DFT results

Pd$_{6}$Sr$_{5}$P$_{6}$ in Pmma, no. 51; r2SCAN meta-GGA; DOS(E$_{F}$) 0.34 per eV per atom
IrCuGa4 in I41/amd; r2SCAN meta-GGA; DOS(E$_{F}$) 0.37 per eV per atom